Formula, Case, Functional, Remark, Result
atomic O adsorbed on clean Ru(10-10), adsorbate surface density 1.09 × 10¹⁸ m⁻², vdW-DF2, -, shortest bond length between an O atom of the adsorbate and an Ru atom of the surface 2.02 Å
CH2CHCHC* on Si-terminated TiSi(210) (cell axes b < c < a), -, r²SCAN+rVV10//rev-vdW-DF2, the same calculation in rev-vdW-DF2 missed its lab check, formation energy with CH4(g) and H2(g) as reference states 4.69 eV
fragmentation Ta(NH3)F2(a) → TaF2(a) + NH3(a) on (10-11)-oriented ε-TaN with nitrogen termination, -, r²SCAN+rVV10//rev-vdW-DF2, "the same calculation in rev-vdW-DF2 missed its lab check; the barrier may be too low, as DFT didn't follow the whole path", "forward barrier E_a,fwd, referenced to the adsorbed reactant 0.42 eV"
amorphous HfO2 surface with an OH density of 6.7 nm⁻², "reaction MoCl5 → MoCl4* + Cl* at a full inhibitor layer of aniline (bound by aniline + OH* → C6H6N* + H2O; 4.2 per nm²), less one molecule per cell,, in-plane cell area 1.19 nm²", optB88-vdW//r²SCAN+rVV10, not checked against measurements; in the adsorbed product the ligand only bridges to the surface; one patch of a glass that a learned potential made, reaction energy from the separated reactants to the adsorbed products -1.24 eV